First-principles data

Q: What does PBEsol give for Cl substituting for Co at the Σ5 (310)[001] symmetric tilt grain boundary in fluorite CoSi2 (1.12 solute atoms per nm²) (remark: not checked against measurements; a lower structure may exist)?
A: The segregation energy at the most favorable site relative to the corresponding bulk CoSi2 site, negative if segregating is -0.45 eV.